an optimally tuned hybrid (PBE-based) gives K₂GeTe₄ [No. 14] a tuned share of exact exchange at short range of 39.2 % and a spread of the Wannier function that it's tuned on of 3.02 Å².